Computed values

Q: What does r²SCAN give for Mg3Pd4In2 [P-3m1]?
A: The resistivity from phonons at 300 K (in the basal plane) is 8.004 μΩ cm, the resistivity from phonons at 300 K (along c) is 14.61 μΩ cm, the electron-phonon coupling constant λ is 0.372 and the electrons' mean free path at 300 K is 12.44 nm.

Q: What does GGA-PBEsol give for K2SrLa3Ca6 [I4mm]?
A: The volume is 44.1 Å³ per atom.

Task: estimate the HSE result for Li₃PO₄ [#121].
Answer: lowest optical phonon at the zone centre (negative if imaginary) 251.8 cm⁻¹

Q: What does r²SCAN give for MgO [#160]?
A: The static dielectric constant is 5.6.
In the lab, MgO (Fm-3m) shows a static permittivity of 9.8 (bulk).

Task: estimate the r²SCAN result for Ga₃InP₃Sb [#156] (2 GPa).
Answer: change in volume -2.660 %

Q: What does r²SCAN give for In₃AlO₄F₄ [#156]?
A: The mean electron effective mass is 0.34 electron masses.

Q: What does GGA-PBEsol give for AuRaSeF [#129]?
A: The volume is 22.5 Å³ per atom.

Q: What does HSE give for Au₂Nb₃ [#139] (+3% uniaxial deformation along [100])?
A: The lowest optical phonon at the zone centre (negative if imaginary) is 90.44 cm⁻¹.